DFT results

Hf diffusion along the [1$\bar{1}$00] symmetric tilt boundary with a (11$\bar{2}$2) boundary plane in hcp Ru by DFT (PBEsol) (remark: the same calculation in r2SCAN missed its lab check) → relative stability of substitutional Hf (energy above the lowest-energy Hf state there) 0.00 eV, energy of the Hf_Ru–v_Ru pair above the most favourable Hf configuration there 1.80 eV